Crystal	Symmetry	Theory	Remark	Result
Na3ErCl6	P-31c	r²SCAN+rVV10	4f levels left out	theoretical bandgap 6.16 eV
sodium metaborate (NaBO2)	R-3c, no. 167	DFT-r2SCAN	-	magnetic moment 0.00 μB/atom
GaSb, doped with 10^19.65 cm⁻³ Be, grown at 700 °C with anion share 0.73	-	our DFT code (r²SCAN)	-	log₁₀ of the valence-band hole concentration in cm⁻³ 19.65; E_A − E_V 0.00997 eV; thermodynamic supersaturation -0.498 eV
InAs–GaAs alloy (47% GaAs) with carbon doping of 10^16.1 cm⁻³, grown at 500 °C (anion share 0.5, hydrogen pressure 10^−1 bar) and post-annealed at 400 °C	-	VASP (PBEsol)	-	log₁₀ of the valence-band hole concentration in cm⁻³ 18.05; log10(compensating charge concentration [cm^-3]) 15.19; thermodynamic supersaturation 1.48 eV
powellite (calcium molybdate)	-	DFT-r2SCAN	-	dimensionless Fröhlich parameter α (electrons) 4.65; large electron polaron binding energy 299.7 meV; Fröhlich coupling constant for holes 4.66; large-polaron binding energy E_p (holes) 301.5 meV; high-frequency dielectric constant ε_∞ used in the polaron model 3.75; static dielectric constant used in the polaron calculation 10.9
Sr2YO2(AsO4)	Cmc21	DFT-PBE	-	density 4.45 g cm⁻³; decomposition energy ΔE_d (compound minus competing phases) 31 meV/atom; E_coh per atom 5.53 eV atom⁻¹
SnS, doped with 10^17.7 cm⁻³ Tl, grown at 360 °C with anion share 1	-	HSE (33% exact exchange) defect energies in mass action	-	log₁₀ of the valence-band hole concentration in cm⁻³ 18.49; thermodynamic supersaturation -0.286 eV
HfPd3	P63/mmc	DFT-r2SCAN	-	atomic volume 15.8 Å³ per atom